Computed values

We ran PBE on rhombohedral LaFeO3 and found that its D_calc is 6.564 g/cm^3, its ⟨d_NN⟩ is 2.092 Å, its lattice constant a is 5.618 Å, its lattice constant c is 13.48 Å and its mean distance d_avg of the 6 nearest atoms from the Fe site is 2.016 Å. As measured, LaFeO3 (perovskite, Pnma) has a density of 6.631 g/cm³ (from unit-cell volume).
When BaSrZr2O6 (#44) is calculated with MACE-MPA-0 (machine-learned potential), the lowest ω_opt(Γ) (< 0 if imaginary) is -35.55 cm⁻¹.
When Fe3CoPd8 (#10) is calculated with LDA, the D_calc is 11.25 g/cm^3, the ⟨d_NN⟩ is 2.599 Å, the lattice constant a is 5.319 Å, the unit-cell parameter b is 3.750 Å, the lattice constant c is 8.404 Å and the lattice parameter β (conventional cell) is 108.3 °.
We ran r2SCAN on FeRhAl2 (Fm-3m) (on the lattice of LiRhAl2) (remark: doubtful) and found that its net spin moment is 0.19 μ_B/atom.